Simulation summary

Pt₇Sn (space group Fm3̄m, no. 225), In atom occupying a Sn lattice site, 1 in 4 by hybrid DFT (HSE06) → density of states within about 0.4 eV of the Fermi energy 0.776 states/eV per atom
Co3GaAl2In (space group C2/m) by PBEsol+DMFT → largest long-lived d-shell local moment in the paramagnetic state 0.250 μB, largest instantaneous d-shell moment m_inst 1.353 μB, quasiparticle mass enhancement factor m*/m_b 1.574
AgIn₅Te₈ (space group P4̄2m, no. 111), Sb atom occupying a Te lattice site (next to 1 Ag and 2 In), 1 in 16 by SCAN+rVV10 (remark: doubtful: it includes the strain energy of another functional's geometry) → energy of substitution 1.07 eV
TaCo₈ (space group I4/mmm, no. 139) by DFT (r2SCAN) → density of states within about 0.2 eV of the Fermi energy 0.947 states/eV per atom, degree of spin polarisation around E_F -67.17 %, maximum local spin moment 1.690 μB
ZrV₂Te₆, 2D sheet by DFT-PBEsol → vacuum work function 4.74 eV
Y₄ZnGa₃ (space group Pmm2, no. 25), Li atom occupying a Ga lattice site (site 3 of 3), 1 in 12 by MACE-MPA-0 (machine-learned potential) → energy of substitution 1.69 eV
BaMg2O3 (space group Immm), Br substituting for O (6-fold site), 3.7% Br by hybrid DFT (HSE06) → theoretical widest gap in the density of states around E_F 4.555 eV, theoretical HOMO-LUMO energy gap ΔE_HL 0.000 eV
Sr₂CrTaO₆ (space group I4/m, no. 87), neutral vacancy on the O sublattice (6-fold site), 30-atom cell by DFT-PBEsol (remark: not the ground state) → total magnetic moment per cell 9 μB, maximum local spin moment 2.561 μB
Ta₇Ir₆ (space group R3̄m, no. 166), W atom occupying a Ta lattice site (15-fold site), 1 in 28 by HISS → density of states within about 0.4 eV of the Fermi energy 0.599 states/eV per atom
Cd₇HgS₄Se₄ (space group P1, no. 1), neutral vacancy on the Cd sublattice (site 3 of 7), 32-atom cell, from the pure elements by hybrid DFT (HSE06) (remark: doubtful: it includes the strain energy of another functional's geometry) → defect formation enthalpy ΔH_f 4.76 eV
TiSiC₂ (space group P4̄m2, no. 115), neutral vacancy on the C sublattice (next to 2 Si and 2 Ti), 32-atom cell by SCAN+rVV10 (remark: doubtful) → theoretical widest gap in the density of states around E_F 0.350 eV
CoCu₃Al(110) surface (space group I4mm, no. 107), 5.6 Å film by DFT-PBEsol → magnetic moment per atom 0.34 Bohr magnetons per atom